{"formula": "U3Si (triuranium silicide)", "sg": "Fm-3m", "lab value": "U3Si (ε, tetragonal, I4/mcm): density = 15.57 g/cm³ (298 K)", "xc": "DFT-PBE", "calculated density [g/cc]": 16.35, "formation energy with respect to competing phases [meV atom⁻¹]": 213, "cohesive energy of the solid [eV atom⁻¹]": 5.88, "density of states at the Fermi level [per eV per atom]": 1.59}
{"formula": "LaCoTeO6", "sg": "P-31c", "xc": "DFT-PBE", "calculated density [g/cc]": 5.86, "formation energy with respect to competing phases [meV atom⁻¹]": -56, "cohesive energy of the solid [eV atom⁻¹]": 5.16}
{"formula": "V2Pt", "sg": "Cmcm", "xc": "DFT-PBE", "calculated density [g/cc]": 11.31, "formation energy with respect to competing phases [meV atom⁻¹]": 190, "cohesive energy of the solid [eV atom⁻¹]": 5.72, "density of states at the Fermi level [per eV per atom]": 1.05}
{"formula": "RbRhS2", "sg": "R-3m", "xc": "DFT-PBE", "calculated density [g/cc]": 4.89, "formation energy with respect to competing phases [meV atom⁻¹]": -31, "cohesive energy of the solid [eV atom⁻¹]": 3.89}
{"formula": "Tl3SbSe3", "sg": "R3m", "xc": "r2SCAN+rVV10", "calculated density [g/cc]": 7.58, "formation energy with respect to competing phases [meV atom⁻¹]": 58, "cohesive energy of the solid [eV atom⁻¹]": 2.93}
{"formula": "ThCoGeH2", "sg": "P-6m2", "xc": "r2SCAN+rVV10", "calculated density [g/cc]": 9.57, "cohesive energy of the solid [eV atom⁻¹]": 4.54, "density of states at the Fermi level [per eV per atom]": 0.588}
{"formula": "K2Na5O2I3", "sg": "I4/mmm", "xc": "DFT-r2SCAN", "calculated density [g/cc]": 3.30, "formation energy with respect to competing phases [meV atom⁻¹]": 38, "cohesive energy of the solid [eV atom⁻¹]": 2.84}
{"formula": "AuSnF8", "sg": "C2/m", "xc": "DFT-r2SCAN", "calculated density [g/cc]": 5.63, "formation energy with respect to competing phases [meV atom⁻¹]": 62, "cohesive energy of the solid [eV atom⁻¹]": 3.13}
{"formula": "K2AgBS3", "sg": "P-1", "xc": "r2SCAN+rVV10", "calculated density [g/cc]": 2.83, "cohesive energy of the solid [eV atom⁻¹]": 3.85}
{"formula": "FeO", "sg": "Cmcm", "lab value": "FeO (wüstite, NaCl type, Fm-3m): density = 5.7 g/cm³ (iron-deficient Fe1-xO)", "xc": "r2SCAN+U", "calculated density [g/cc]": 5.83, "formation energy with respect to competing phases [meV atom⁻¹]": 113}
{"formula": "BaGa(BO3)F2", "sg": "P63/m", "xc": "r2SCAN+rVV10", "calculated density [g/cc]": 5.18, "formation energy with respect to competing phases [meV atom⁻¹]": -24, "cohesive energy of the solid [eV atom⁻¹]": 5.84}
{"formula": "CsSrI3 (cesium strontium iodide)", "sg": "Imma", "case": "treated as non-magnetic", "lab value": "CsSrI3 (Cmcm): density = 4.25 g/cm³ (single crystal, Eu-doped)", "xc": "r2SCAN+U", "calculated density [g/cc]": 3.89}
{"formula": "Na2PtS2", "sg": "Cmc21", "xc": "r2SCAN+rVV10", "calculated density [g/cc]": 5.16, "formation energy with respect to competing phases [meV atom⁻¹]": -42, "cohesive energy of the solid [eV atom⁻¹]": 3.92}
{"formula": "ThNi3Pt2", "sg": "R3m", "xc": "DFT-r2SCAN", "calculated density [g/cc]": 14.19, "formation energy with respect to competing phases [meV atom⁻¹]": 111, "cohesive energy of the solid [eV atom⁻¹]": 5.78, "density of states at the Fermi level [per eV per atom]": 0.83}
{"formula": "NaMnGeO4", "sg": "Pnma", "xc": "r2SCAN+U+rVV10", "calculated density [g/cc]": 4.55, "formation energy with respect to competing phases [meV atom⁻¹]": 27}
{"formula": "Heusler TmAu2In", "sg": "Fm-3m", "xc": "DFT-PBE", "calculated density [g/cc]": 13.42, "formation energy with respect to competing phases [meV atom⁻¹]": -10, "density of states at the Fermi level [per eV per atom]": 0.43}